In₃Cu₂PtLa₃ in P6̄2m by r2SCAN meta-GGA => states at Fermi level with spin-orbit coupling 0.65 per eV per atom
ZnPt₂Y in R3̄m by r2SCAN meta-GGA => states at Fermi level with spin-orbit coupling 0.37 per eV per atom, cohesive energy with spin-orbit coupling 4.90 eV/atom
Ga₇Ir₂Sc in I4/mmm by r2SCAN meta-GGA => states at Fermi level with spin-orbit coupling 0.43 per eV per atom
BiIn₃Se in P2₁/m by r2SCAN+rVV10 => states at Fermi level with spin-orbit coupling 0.03 per eV per atom
Sn₄Co in Ccce by r2SCAN meta-GGA => states at Fermi level with spin-orbit coupling 0.38 per eV per atom
U₂CeSe₆ in C2/m by r2SCAN+rVV10 => states at Fermi level with spin-orbit coupling 0.68 per eV per atom
Ga₃Au₂PtMg₃ in P6̄2m by r2SCAN meta-GGA => states at Fermi level with spin-orbit coupling 0.34 per eV per atom
Au₅Pd₅Y₂ in C2/m by r2SCAN meta-GGA => states at Fermi level with spin-orbit coupling 0.28 per eV per atom
Pt₃Mg₃Y₂La in Amm2 by r2SCAN meta-GGA => states at Fermi level with spin-orbit coupling 0.69 per eV per atom, cohesive energy with spin-orbit coupling 4.59 eV/atom
Co₃Ta₃C in Fd3̄m by r2SCAN meta-GGA => states at Fermi level with spin-orbit coupling 0.95 per eV per atom, cohesive energy with spin-orbit coupling 6.60 eV/atom
AuRu₃La₆ in P2₁/m by r2SCAN meta-GGA => states at Fermi level with spin-orbit coupling 0.65 per eV per atom
IrLa₆S₅ in C2/m by r2SCAN+rVV10 => states at Fermi level with spin-orbit coupling 0.60 per eV per atom, cohesive energy with spin-orbit coupling 6.08 eV/atom
In₅CoYb in P4/mmm by r2SCAN meta-GGA => states at Fermi level with spin-orbit coupling 0.50 per eV per atom
PaGaTe in I4/mmm by r2SCAN+rVV10 => states at Fermi level with spin-orbit coupling 0.86 per eV per atom
GaRu₅Ta₄ in P4/mmm by r2SCAN meta-GGA => states at Fermi level with spin-orbit coupling 0.62 per eV per atom
Bi₃SnPd₁₂ in P4/mmm by r2SCAN meta-GGA => states at Fermi level with spin-orbit coupling 0.66 per eV per atom
Nb₇Te₁₂ in C2/m by r2SCAN+rVV10 => states at Fermi level with spin-orbit coupling 0.52 per eV per atom
Ir₂NiBa in R3m by r2SCAN meta-GGA => states at Fermi level with spin-orbit coupling 0.59 per eV per atom
Ti2Cu2AuZn2 in R-3m by r2SCAN meta-GGA => states at Fermi level with spin-orbit coupling 0.33 per eV per atom
Nb2AuAl in P4/mmm by r2SCAN meta-GGA => states at Fermi level with spin-orbit coupling 0.64 per eV per atom
GaSn3 in Cmcm by r2SCAN meta-GGA => states at Fermi level with spin-orbit coupling 0.41 per eV per atom
WTa₃ in Cmmm by r2SCAN meta-GGA => states at Fermi level with spin-orbit coupling 1.00 per eV per atom, cohesive energy with spin-orbit coupling 7.56 eV/atom
Sc2ZrIr2 in P-3m1 by r2SCAN meta-GGA => states at Fermi level with spin-orbit coupling 0.56 per eV per atom, cohesive energy with spin-orbit coupling 6.18 eV/atom
Au₂Ag₆Pd in C2/m by r2SCAN meta-GGA => states at Fermi level with spin-orbit coupling 0.27 per eV per atom
La5Sn3Br in P63/mcm by r2SCAN meta-GGA => states at Fermi level with spin-orbit coupling 0.43 per eV per atom
Sr2Rh4AgSb3 in P-4m2 by r2SCAN meta-GGA => states at Fermi level with spin-orbit coupling 0.64 per eV per atom
IrTi₂Se₆ in C2/m by r2SCAN+rVV10 => states at Fermi level with spin-orbit coupling 0.24 per eV per atom
Nb6FeSn in Pm-3 by r2SCAN meta-GGA => states at Fermi level with spin-orbit coupling 0.97 per eV per atom
Y₄SbTe₂S in P2/m by r2SCAN+rVV10 => states at Fermi level with spin-orbit coupling 0.41 per eV per atom
HfTiZnAl in P4mm by r2SCAN meta-GGA => states at Fermi level with spin-orbit coupling 0.58 per eV per atom, cohesive energy with spin-orbit coupling 4.24 eV/atom
PdPt4Au2 in Cmmm by r2SCAN meta-GGA => states at Fermi level with spin-orbit coupling 1.07 per eV per atom
Au₃PdY₄ in Pmm2 by r2SCAN meta-GGA => states at Fermi level with spin-orbit coupling 0.64 per eV per atom